Fe₃Co₈Pd (P2/m), +1% biaxial strain parallel to (010) | PBEsol | N(E) within ~0.4 eV of E_F 1.106 states/eV per atom | spin polarisation near the Fermi level -47.12 % | max. atomic spin moment m_s 2.626 μ_B | E_strain 1.540 meV per atom | avg. in-plane stress (+ = tension) 2.221 GPa